Compound  Space group  Case  Functional  Resistivity from phonons at 300 K (in the basal plane) [μΩ cm]  Resistivity from phonons at 300 K (along c) [μΩ cm]  Electron-phonon coupling constant λ  Electrons' mean free path at 300 K [nm]
D019 MoRh3  P63/mmc  -  PBEsol  17.68  17.35  0.417  6.902
Ti2TaNbC4  P4/mmm  on the lattice of Hf2TaNbC4  PBEsol  25.36  41.96  0.617  4.389